Computed values

4H-carborundum [P6<sub>3</sub>mc, hexagonal], Cd at the Si position, on the hexagonal site of Si, net spin 3 μB at charge +1 and 2 μB at charge 0 | HISS (remark: such values missed their lab check) | E<sub>em</sub>^vert (e⁻ capture, initial q = +1) 2.61 eV | vertical optical ionization energy, electron to the conduction band, initial charge state 0 3.26 eV | E<sub>em</sub> for hole capture at q = 0 (vertical, if radiative) 0.42 eV | E<sub>abs</sub> for hole photoemission to the valence band from q = +1 (vertical) 1.07 eV